DFT results

Crystal	Symmetry	Method	Average volume per atom [Å3/atom]
PdK2I4	P4/mmm	r2SCAN+rVV10	40.5
Be3LiB2	P6/mmm	GGA-PBE	8.1
ScNbGaC	P-6m2	r²SCAN	15.4
AlRh2Li5Si2	R3m	r²SCAN	13.2
PtIrLi2	Imm2	r²SCAN	13.4
PbSiTe3	Cmc2_1	r2SCAN+rVV10	35.8
BaPt2	Fd-3m	GGA-PBE	21.6
BaRh3B2	P6/mmm	GGA-PBE	14.2
ThPCl	P4/nmm	r2SCAN+rVV10	27.8
Ta3Pb2S6	R3m	vdW-DF-cx	20.6
Li2SiP2	I-42d	r2SCAN+rVV10	17.3
TmTl7	Im-3m	r²SCAN	28.3